beta-Ga2O3 in C2/m, Rh replacing Ga (Rh_Ga), octahedral Ga site, neutral charge state, defect concentration 1 × 10²⁰ cm⁻³, T = 300 K, RTA by HSE06 (partly with r²SCAN force constants) + T-matrix and Boltzmann transport (remark: the same calculation in r2SCAN missed its lab check) → 50% accumulation frequency of the lattice thermal conductivity 2.2 THz, mean free path below which phonons carry 50% of the heat 76 nm
clean c-TaN(100) with a distorted structure, Cl atom (bonded to Si, and to Ta of the surface; Cl-Si 2.28 Å, Cl-surface Ta 2.62 Å; one of 2 alike) of intact adsorbed Si2Cl6, 0.65 nm⁻² coverage by r²SCAN ΔSCF on r²SCAN+rVV10 geometries (remark: not checked against measurements; the thin slab distorts; the surface is metastable, as it has a lower form; partly dissociated, with a bond stretched by over 18%; the slab is probably too thin, so it may be 0.4 eV off) → Cl 2p3/2 binding energy shift relative to Cl bonded to Si in gas-phase Si2Cl6 (work function of the adsorbate-free surface added) -3.22 eV, Cl 2p3/2 BE shift, initial-state part (adsorbate-free surface WF added, reference: Cl bonded to Si in gas-phase Si2Cl6) -0.72 eV, electronic relaxation part of the work-function-corrected chlorine 2p3/2 XPS shift vs. Cl attached to Si in Si2Cl6 vapour (Φ of the adsorbate-free surface added) -2.50 eV
HfO2, knocked-on hafnium atom, m-phase baddeleyite, axes a < b < c, monoclinic angle 99°, bound to 7 O, 192-atom cell, 0 K, struck atom sent about 3° off [010], 38° away from pointing at a bonded neighbour, impact parameter 1.3 Å relative to the O atom 1.6 Å in front, one simulation at a recoil energy of 42.8 eV by r²SCAN (remark: not checked against measurements) → stored energy E_stored of the displacement damage after structural relaxation 12.84 eV
α-cristobalite SiO2(101) with 4.9 single silanols per nm², after adding 2.5 HF per nm², one impact of a neutral 25 eV Ar atom, incident along the normal, aimed at a point 0.1 Å from the highest Si atom, on a line that passes 0.65 Å from F 0.4 Å above the top and 0.10 Å from Si 1.1 Å below the top, slab at 0 K by r²SCAN molecular dynamics (remark: the total energy wasn't well conserved; one trajectory, not a mean) → max. recoil energy (target Si atoms) 2.09 eV, max. recoil energy (target O atoms) 3.09 eV, max. recoil energy (target H atoms) 0.31 eV, max. recoil energy (target F atoms) 11.70 eV
ordered Hf0.5Zr0.5O2 in Pc, Si replacing Hf adjacent to W replacing Hf (Si_Hf–W_Hf), ordered alloy, lowest-energy configuration for each charge state by HSE06 (remark: the supercell may bias an open shell's anisotropy; it may have changed its form; not checked against measurements) → thermodynamic transition level ε(+2/+1) relative to the valence band maximum at a hydrostatic volumetric strain of +1.5% 3.285 eV, thermodynamic transition level ε(+2/+1) relative to the valence band maximum under -2% biaxial strain in the (001) plane 3.275 eV, thermodynamic transition level ε(+2/+1) relative to the valence band maximum under +2% biaxial strain in the (001) plane 3.325 eV
Ru in P63/mmc, ordered alloy with Mg on 1 of 16 Ru sites, neutral Ru15Mg cell of symmetry P-6m2, in tension along [0001], other stresses relaxed by r²SCAN (remark: run without spin, though a magnetic state lies lower at the highest stress) → true tensile stress σ at ε = 15% 30.9 GPa, true tensile stress σ at ε = 17.5% 30.3 GPa, true tensile stress σ at ε = 20% 29.0 GPa
ordered Mg0.25Zn0.75Se in P-43m, Bi replacing Zn (Bi_Zn), atomically ordered alloy by DD-RSH-CAM (remark: spin-orbit coupling matters here, and is left out; a lower state may be missing) → (2+/+) charge transition level above the VBM 0.38 eV, (2+/+) charge transition level below the CBM 2.99 eV, (+/0) charge transition level above the VBM 2.53 eV, (+/0) charge transition level below the CBM 0.84 eV, (0/-) charge transition level above the VBM 3.02 eV, (0/-) charge transition level below the CBM 0.35 eV
clean Cu(111) surface, O atom (bonded to C and Sn, and to Cu of the surface; one of 2 alike) of intact adsorbed Sn(OMe)4, 1.14 nm⁻² coverage by RPBE ΔSCF on r²SCAN+rVV10 geometries (remark: not checked against measurements; partly dissociated, with a bond stretched by over 18%) → core-level O 1s binding-energy shift (relative to O bonded to C and Sn in gaseous Sn(OMe)4, after adding the adsorbate-free surface's work function) -2.19 eV
gas-phase ligand exchange between SiHCl3 and BBr3 to form SiBrCl3 and BHBr2 by r²SCAN-D4//ωB97X-D3(BJ) (remark: not checked against measurements) → Δ‡H at 298 K (singlet PES, referenced to separated reactants) 98.4 kJ mol⁻¹
gas-phase reaction Co(acac)2 + SiHCl3 → Co(SiCl3)(acac) + Hacac, Hacac: acetylacetone (enol), acac: acetylacetonate by transition-state theory with Eckart tunneling on ωB97M-V//ωB97X-D3(BJ) (remark: not checked against measurements) → log10(k∞/k_coll) at 100 °C -24.2, log10(k∞/k_coll) at 200 °C -20.3, log10(k∞/k_coll) at 300 °C -17.7, log10(k∞/k_coll) at 400 °C -15.8
attack of HF2⁻, accompanied by NH4⁺, that cleaves the Ge–Si bond of GeH(SiH3)(OH)-SiH3 (a molecular model of SiGe) in water, adduct-free direct pathway, 1 M etchant as a preformed complex, 3 added explicit waters by ωB97M-V/C-PCM//B3LYP-D4 (remark: this method missed its lab check; the change with temperature is unreliable; ωB97M-V's barriers for Ge and SiGe are far above those from measured etch rates) → log10 of the per-bond transition state theory rate in s⁻¹ at 80 °C with 1 M preformed etchant complex -10.7
Ga-Zn-O in the amorphous phase (Ga:Zn at. ratio 5:1), O atom (bonded to 3 Ga at 1.84 to 1.94 Å), pristine, quenched model 5 by r²SCAN with semicore states (remark: such values missed their lab check; a learned potential made the glass) → ¹⁷O NMR quadrupolar coupling parameter C_Q 5.44 MHz
In-Ga-O in the amorphous phase (In:Ga at. ratio 3:1), Ga atom (bonded to 4 O; 3.95 Å from the defect) at interstitial H (charge -1; as H on metal; nearest metals In at 1.8 Å, In at 1.9 Å, Ga at 2.8 Å, In at 3.1 Å and In at 3.4 Å) by r²SCAN (remark: not checked against measurements; a learned potential made the glass; usually not the lowest form at this charge; without the cell's charged background, about 0.2 eV higher per unit of positive charge; with the core hole its sign may differ) → initial-state ΔBE(Ga 1s) vs. the Ga mean in the defect-free film 0.17 eV, Ga 1s binding energy shift in the initial-state approximation, relative to the same atom without the defect 0.00 eV
InP(110) clean surface, reaction H2 → H* + H* (dissociative adsorption), surface supercell of 1.47 nm² by HSE06-D3(BJ)//r²SCAN+rVV10 (remark: r2SCAN+rVV10 missed its lab check on barriers) → forward reaction barrier from the adsorbed state 1.51 eV, relative energy of the transition state (zero = separated reactants) 1.39 eV, reverse reaction barrier 1.30 eV, overall activation energy, largest rise from any state to a later one 1.51 eV
In-Zn-O in the amorphous phase (In:Zn at. ratio 5:1), In atom (bonded to 6 O; 2.65 Å from the defect) (the higher in coupling of 2 such) at interstitial H (charge -1; as a hydroxyl; nearest metals Zn at 2.4 Å, In at 2.6 Å, In at 2.6 Å, In at 2.7 Å and In at 2.9 Å) by LAK on r²SCAN geometries (remark: such values missed their lab check, which had only other elements; a learned potential made the glass; metals trap two of the electrons, and in HSE06 such forms are almost never as stable as charge +1; includes a lasting rearrangement of the glass) → ¹¹⁵In quadrupolar coupling constant C_Q 159 MHz
Au at the coincidence heterointerface formed by Ta-terminated trigonal Ta2N(0001) and Cu(111), 1 solute per 0.72 nm², 13:9 surface unit cell match, twist angle 13.9°, Ta2N strain -1.2% and -1.2% by RPBE (remark: not checked against measurements; an idealized interface, with no sites tried inside the Ta2N) → lowest segregation energy, referenced to a substitutional site in bulk Cu (negative values favour segregation) -0.22 eV
Si2N2O in Cmc21, P interstitial (P_i), lowest-energy state along the hop path by HSE06 (remark: not checked against measurements) → minimum eigenvalue of the elastic dipole tensor P(q = +1), electron chemical potential at the VBM (positive for a defect that expands the host) -0.3 eV, elastic dipole tensor, middle principal component, q = +1, EF at VBM, positive if the defect expands the lattice 3.3 eV, P1 in the +1 charge state for EF = Ev (elastic dipole principal values ordered P1 ≥ P2 ≥ P3, positive for dilatation of the crystal) 9.4 eV
reactant complex of the gas-phase protolysis Ru(EtCp)(dmpd) + HCOOH → Ru(HCOO)(dmpd) + EtCpH, singlet; EtCpH: 1-ethylcyclopentadiene, dmpd: 2,4-dimethylpentadienyl by PW6B95-D3(BJ)//ωB97X-D3(BJ) (remark: not checked against measurements) → relative enthalpy at 298 K (vs. separated reactants) -39.6 kJ mol⁻¹
Si0.5Ge0.5(100)-(2×1), with one F on each dimer atom, etch step (*Ge)GeF3 + F2(g) → *GeF + GeF4(g) (F2 breaking the last Ge-Ge back bond; once the site has reacted with 2 F2), cell area 1.22 nm² by rev-vdW-DF2//r²SCAN+rVV10 (remark: not checked against measurements; one random arrangement of the alloy) → ΔE_rxn (separated reactants → separated products) -5.06 eV
bare (001) surface of the monoclinic polymorph of WO3, ordered monolayer of the phosphonic acid C11H26NO3P (R-PO(OH)2 → RPO3H* + H*, R = 11-aminoundecyl, H* on a surface anion), 1-molecule cell, 1.84 molecules/nm² by rev-vdW-DF2 (remark: protons moved, so the layer isn't quite the equation's product) → number of gauche defects in the tails 0 per cell, average number of bonds anchoring the adsorbate to the surface 1 per molecule, bond length between the molecule's anchoring O atom and the substrate W 2.13 Å
monoclinic ZrO2 in P21/c, Pd replacing Zr (Pd_Zr), charge +2, spin 1, about C1 symmetry, nucleus: O with 1 Pd at 2.10 Å and 3 Zr at 2.20 to 2.53 Å, 3.13 Å from the atom with the most spin by r²SCAN on HSE06 geometries (remark: a lower, rearranged state exists; in a test radical the isotropic part was over 25% off the all-electron value) → ¹⁷O hyperfine coupling (Axx + Ayy + Azz)/3 -6.89 MHz, anisotropic part b of the ¹⁷O hyperfine interaction (A∥ = a_iso + 2b) -5.18 MHz
gas-phase oxidative addition Ir(hfac)(CO)2 + CH3OH → IrH(CH3O)(hfac)(CO)2, hfac: hexafluoroacetylacetonate by ωB97M-V//ωB97X-D3(BJ) → Eckart tunnelling factor κ at 100 °C for the highest TS 4.8, Eckart tunnelling factor κ at 200 °C for the highest TS 2.4, Eckart tunnelling factor κ at 300 °C for the highest TS 1.8, Eckart tunnelling factor κ at 400 °C for the highest TS 1.5
porous organosilicate glass (SiCOH) with two methyl groups to three Si (modelled as Si27C18O45H54), reaction Si-CH3 + CH3OH → Si-OCH3 + CH4 of one molecule with one Si-CH3 bond, at one 1.84 Å bond picked for a low transition state, with the attacked Si bonded to 3 O and 1 C, and the leaving C to 3 H and 1 Si at angles of 111°, 111° and 112° to the bond by transition-state theory on r²SCAN+rVV10 (remark: not checked against measurements; the glass is a bond-switching model; no tunnelling or back reaction) → log10 of the frequency factor in s⁻¹ at 25 °C, zero-point term included 13.2, log10 of the rate constant in s⁻¹ from the pre-reaction complex at 400 °C -3.2, log10 of the rate in s⁻¹, normalized per bond, at the equilibrium gas loading for 1 bar and 400 °C -6.2, log10 of the frequency factor in s⁻¹ at 400 °C, zero-point term included 12.1, log10 of the rate constant in s⁻¹ from the pre-reaction complex at 900 °C 3.0, log10 of the rate in s⁻¹, normalized per bond, at the equilibrium gas loading for 1 bar and 900 °C -1.4
bare CoSi2(111), ending in a Si-Co-Si trilayer, ordered monolayer of the carboxylic acid C11H5F17O2 (R-COOH → RCOO* + ½ H2, R = 1H,1H,2H,2H-perfluorodecyl), 3.28 molecules per nm², 2 per cell by rev-vdW-DF2 (remark: this kind of calculation missed its lab check; such changes were mostly too negative) → coating-induced work function change -0.34 eV
AlN, Mg replacing Al adjacent to an Al-site vacancy (Mg_Al–V_Al), total spin moment of 2 μB in the +2 charge state and 1 μB in the +1 charge state, with a metastable structure in the +1 charge state by DD-r²SCAN (remark: the same atoms are lower as another defect; one charge is never the lowest (negative U)) → (2+/+) charge transition level above the VBM 1.40 eV, (2+/+) charge transition level below the CBM 5.24 eV
α-Al2O3 in R-3c, Mg on Al's site next to Si on Al's site, in its lowest form at each charge by HSE06 (remark: the supercell may bias an open shell's anisotropy; not checked against measurements) → minimum eigenvalue of the elastic dipole tensor P(q = +1), electron chemical potential at the VBM (positive for a defect that expands the host) 0.8 eV, elastic dipole tensor, middle principal component, q = +1, EF at VBM, positive if the defect expands the lattice 2.5 eV, P1 in the +1 charge state for EF = Ev (elastic dipole principal values ordered P1 ≥ P2 ≥ P3, positive for dilatation of the crystal) 8.8 eV
unsupported 6-cation-layer ZrO2 (001) slab cleaved from the monoclinic P21/c phase, 2 Lu_Zr and 1 V_O in a bare 2×1 cell of 54 Å², dopants in the first subsurface cation layer by one-shot HSE06 on r²SCAN+rVV10 orbitals and geometries (remark: not checked against measurements; includes a move of the O vacancy to the surface; the k-mesh can miss a band edge; 4f levels left out) → ionization energy (IE) on the side nearer the dopant atoms 7.43 eV, VBM depth below the far-side vacuum level 8.86 eV, EEA at the dopant-side face 2.31 eV, surface electron affinity on the side of the slab furthest from the dopant atoms 3.73 eV, calculated band gap Eg (counting any surface states) 5.12 eV
gaseous Zn(OiPr), name: isopropoxozinc by binary-encounter-Bethe (BEB) theory on G0W0 levels//ωB97X-D3(BJ) (remark: this method missed its lab check) → maximum total electron-impact ionization cross section 13.7 Å²
a free-standing (-111) film of 6 cation layers cut from monoclinic (P21/c) Hf0.5Zr0.5O2, Hf and Zr in alternate planes, 2×1 cell, bare, doped with 2 Y for Hf and 1 O vacancy per 88 Å² cell, dopants in the outermost cation layer by PBEsol on r²SCAN+rVV10 geometries (remark: not checked against measurements) → solution energy E_sol with respect to C-type Y2O3 and monoclinic HfO2 -0.398 eV per Y, change in vacuum-level offset upon doping (face nearer the dopants minus far face) -0.51 eV
a-InGaZnO4 model prepared by cooling at 3 K/ps, O atom (bonded to 1 In, 1 Ga and 2 Zn; 3.83 Å from the defect) at interstitial H (charge -1; as a hydroxyl; nearest metals Ga at 2.4 Å, Ga at 2.4 Å, Zn at 2.6 Å, Ga at 3.2 Å and Ga at 3.3 Å) by r²SCAN (remark: not checked against measurements; a learned potential made the glass; it may ionize in a larger cell; metals trap two of the electrons, and in HSE06 such forms are almost never as stable as charge +1; without the cell's charged background, about 0.2 eV higher per unit of positive charge; with the core hole its sign may differ) → initial-state ΔBE(O 1s) vs. the O mean in the defect-free film 0.52 eV, O 1s binding energy shift in the initial-state approximation, relative to the same atom without the defect 0.05 eV
rutile (TiO2), Ti-site vacancy (V_Ti), total magnetic moment 1 μB for q = -3 and 0 μB for q = -4 by HSE06 (remark: one charge is never the lowest (negative U); an unsure charge correction; depends on the cell's size; from an extrapolated curve; such barriers missed their lab check, and real ones can be far lower) → Marcus barrier for electron capture in charge state -3 0.44 eV
hcp Co in P63/mmc, substitutional Pd dopant adjacent to a vacancy (Pd_Co–V_Co), lowest-energy state along the hop path by PBEsol (remark: a rival form or path lies close; the same calculation in RPBE missed its lab check) → lowest principal elastic dipole moment (positive sign: defect expands the lattice) 0.1 eV, middle principal value of the elastic dipole tensor Pij (positive = expands the crystal) 2.0 eV, maximum eigenvalue of the elastic dipole tensor Pij (positive = expansive) 4.5 eV